crystal & functional & remark & log10(k∞,max/s⁻¹) at 200 °C & log10(k∞,max/s⁻¹) at 300 °C & log10(k∞,max/s⁻¹) at 400 °C \\
\hline
gas-phase reaction Zn(SMe)2 → Zn(SMe) + SMe & a collision-limit estimate on r2SCAN-D4//PBE0-D3(BJ) & not checked against measurements & -15.6 & -9.6 & -5.4 \\